compound & symmetry & case & method & smallest nearest-neighbour separation between zinc atoms [Å] & closest Zn···Sc contact [Å] & closest Zn···Al contact [Å] & smallest nearest-neighbour separation between scandium atoms [Å] & closest Sc···Al contact [Å] & smallest nearest-neighbour separation between aluminum atoms [Å] \\
\hline
cubic Al-Sc compound Al$_3$Sc & Pm-3m & randomly distributed substitutional Zn on Al sites, 5.8 per 100 lattice sites, or 8% of the Al sites & DFT-PBEsol & 2.86 & 2.87 & 2.81 & 4.03 & 2.85 & 2.83 \\